Computed values

orthorhombic Cu3Ni3Sn2 (#69) was studied in LDA, where its theoretical band gap equals 0.00 eV.

monoclinic Ba3SrMg2P4 (#8) was studied in r²SCAN, where its theoretical band gap equals 1.31 eV.

Within HSE06, orthorhombic CsRbLi2Zn2O4 (#21) (-2% uniaxial strain along [001]) is found to have a theoretical band gap of 4.08 eV.

orthorhombic Ti2CuAl (#38) (on the lattice of Sc2CuAl) was studied in rev-vdW-DF2, where its theoretical band gap equals 0.00 eV.

Within r²SCAN, rhombohedral BaSrS2O8 (#148) (at 10 GPa) is found to have a theoretical band gap of 7.38 eV.

Within HSE06, thortveitite-type Sc2Ge2O7 (C2/m) (+3% biaxial strain in the (100) plane, other dimensions held) is found to have a theoretical band gap of 5.84 eV.

Within HSE06, orthorhombic V2Co3Ni (#65) (at 5 GPa) is found to have a theoretical band gap of 0.00 eV.

Within LAK, hexagonal YNi2Ga (#194) is found to have a theoretical band gap of 0.00 eV.

Within PBEsol, monoclinic Tl2PbI2Cl2 (#8) is found to have a theoretical band gap of 2.08 eV.

monoclinic BaSrMgB2S6 (#8) was studied in HSE06, where its theoretical band gap equals 2.61 eV.

orthorhombic PbZnS2 (#31) (on the lattice of HgZnS2) was studied in TPSSh (remark: doubtful: a control may not isolate what it is meant to, or may not be quite as described), where its theoretical band gap equals 1.49 eV.

monoclinic ZrTiMo2S8 (#8) was studied in LDA, where its theoretical band gap equals 0.00 eV.